Simulation summary

CaZnGa2Al (#119), +3% (001) biaxial strain by HISS (remark: doubtful) => energy relative to the unstrained cell 15.45 meV/atom
GeSi2 (I41/amd), -2% uniaxial strain along [100] by PET-OMat-S (machine-learned potential) => energy relative to the unstrained cell 3.981 meV/atom, uniaxial stress, positive in tension -2.981 GPa
2H-indium arsenide, -4.5% (0001) biaxial strain by PBEsol => energy relative to the unstrained cell 45.26 meV/atom, mean in-plane stress, positive in tension -6.003 GPa
2H-molybdenum ditelluride (#194), uniaxially strained by -1.5% along [1-100] by r2SCAN+rVV10 => energy relative to the unstrained cell 2.219 meV/atom, uniaxial stress, positive in tension -1.853 GPa
aluminum phosphide (#136), -3% (100) biaxial strain by LDA => energy relative to the unstrained cell 10.44 meV/atom, mean in-plane stress, positive in tension -2.595 GPa
ordered Sn0.4Ge0.6S0.4Se0.6 (#160), uniaxially strained by -2.25% along [0001] by PBEsol (remark: doubtful: it relaxed to a cell whose proportions differ from the given one's by over 8%) => energy relative to the unstrained cell 1.514 meV/atom, uniaxial stress, positive in tension -0.981 GPa
Zn4SSeTe2 (Cm), +3% uniaxial strain along [010], other dimensions held by LDA => energy relative to the unstrained cell 6.830 meV/atom, uniaxial stress, positive in tension 2.995 GPa
ordered Hg0.5Mg0.5Se (#26), +3.6% (001) biaxial strain by r2SCAN => energy relative to the unstrained cell 17.68 meV/atom, mean in-plane stress, positive in tension 2.734 GPa
Pb2CdSn2S5 (#166), +1.5% (0001) biaxial strain by r2SCAN+rVV10 => energy relative to the unstrained cell 3.041 meV/atom, mean in-plane stress, positive in tension 1.332 GPa
Al2Se5 (#87), -1% (001) biaxial strain by PBEsol => energy relative to the unstrained cell 0.912 meV/atom, mean in-plane stress, positive in tension -0.557 GPa
germanium diselenide (#122), -1.5% (110) biaxial strain by PBEsol => energy relative to the unstrained cell 1.356 meV/atom, mean in-plane stress, positive in tension -0.541 GPa
ordered Ga0.75Al0.25P0.5As0.5 (#156), uniaxially strained by +1.6% along [1-100] by r2SCAN => energy relative to the unstrained cell 2.295 meV/atom, uniaxial stress, positive in tension 2.134 GPa
IrIn6 (#123), -1.5% (110) biaxial strain by PET-MAD-S 1.6 (machine-learned potential) => energy relative to the unstrained cell 2.441 meV/atom, mean in-plane stress, positive in tension -1.095 GPa
GeSi5N8 (F-43m), +0.8% uniaxial strain along [111] by GAM => energy relative to the unstrained cell 0.977 meV/atom, uniaxial stress, positive in tension 5.233 GPa
CsKAg2O4 (C2), -2% biaxial strain in the (001) plane by SCAN+rVV10 => energy relative to the unstrained cell 3.286 meV/atom, mean in-plane stress, positive in tension -1.091 GPa
Sn3S2Se4 (#164), +4.5% equibiaxial strain in (0001), other strain components zero by LDA => energy relative to the unstrained cell 40.47 meV/atom, mean in-plane stress, positive in tension 5.393 GPa
AgInGeSe4 (#82), uniaxially strained by +1% along [001] by MACE-MPA-0 (machine-learned potential) => energy relative to the unstrained cell 0.242 meV/atom, uniaxial stress, positive in tension 0.289 GPa
CoGe2 (Cmce), +1.5% biaxial strain in the (100) plane by PET-MAD-S 1.6 (machine-learned potential) => energy relative to the unstrained cell 4.281 meV/atom, mean in-plane stress, positive in tension 3.279 GPa
InB4NAs4 (#160), +2.4% (10-10) biaxial strain by PBEsol => energy relative to the unstrained cell 15.32 meV/atom, mean in-plane stress, positive in tension 6.944 GPa
orthorhombic tridymite (silica) (#20), -0.5% (001) biaxial strain by PBEsol => energy relative to the unstrained cell 0.138 meV/atom, mean in-plane stress, positive in tension -0.300 GPa
CsCdBi (P4/nmm), +5.4% shear strain between [100] and [001] by SevenNet-0 (machine-learned potential) => energy relative to the unstrained cell 1.485 meV/atom, shear stress 0.257 GPa
layered perovskite strontium orthotitanate, +1.5% (110) biaxial strain by r2SCAN => energy relative to the unstrained cell 4.881 meV/atom, mean in-plane stress, positive in tension 3.957 GPa
silicon-III, -3% equibiaxial strain in (001), other strain components zero by r2SCAN => energy relative to the unstrained cell 25.79 meV/atom, mean in-plane stress, positive in tension -7.794 GPa
β-strontium cyanamide, sheared by +3.6% between the [11-20] and [0001] axes by AM05 => energy relative to the unstrained cell 0.322 meV/atom, shear stress 0.174 GPa
rock-salt PbSe (Fm-3m), -3.6% uniaxial strain along [111] by GFN1-xTB (tight binding) => energy relative to the unstrained cell 5.394 meV/atom, uniaxial stress, positive in tension -1.784 GPa
PtNi5 (#187), +1.5% (0001) biaxial strain by HSEsol (remark: doubtful) => energy relative to the unstrained cell 5.502 meV/atom, mean in-plane stress, positive in tension 5.394 GPa
BeCdGeS3O (#1), -2% (010) biaxial strain by r2SCAN => energy relative to the unstrained cell 5.471 meV/atom, mean in-plane stress, positive in tension -2.370 GPa
Ba4As2HBr (#166), -1.5% (0001) biaxial strain by r2SCAN+D4 => energy relative to the unstrained cell 2.335 meV/atom, mean in-plane stress, positive in tension -0.720 GPa
B2NP (#122), -2.4% (001) biaxial strain by r2SCAN => energy relative to the unstrained cell 18.82 meV/atom, mean in-plane stress, positive in tension -14.84 GPa
α-GeTe (R3m), +1.5% shear strain between [0001] and [1-100] by AM05 => energy relative to the unstrained cell 0.676 meV/atom, shear stress 0.555 GPa
tetragonal lead titanate (#99), uniaxially strained by -2.4% along [100] by AM05 => energy relative to the unstrained cell 3.168 meV/atom, uniaxial stress, positive in tension -2.696 GPa
AlCu (#191), uniaxially strained by -1.2% along [1-100] by EAM (force field) => energy relative to the unstrained cell 0.656 meV/atom, uniaxial stress, positive in tension -1.211 GPa